Task: estimate the optB88-vdW result for NbAl4HfC6 (C2/m) (remark: doubtful: it includes the strain energy of another functional's geometry).
Answer: ΔE_mix vs. C2/m Hf5NbC6 and C2/m Al5NbC6 76.99 meV atom⁻¹